DFT results

Compound; Space group; Case; Theory; Remark; Result
CMoSiTa; R3m; -; LAK; -; "mean density of states in a window of roughly ±0.2 eV centred on EF 0.753 states/eV per atom; average vF 4.007 10⁵ m/s"
BaSb2; P21/m; -3% uniaxial strain along [010]; DFT (PBE); doubtful; mean density of states in a window of roughly ±0.2 eV centred on EF 0.122 states/eV per atom